Computed values

La2HfSe5 [Pnma] was studied in r²SCAN, where its formation enthalpy equals -2.1 eV atom⁻¹.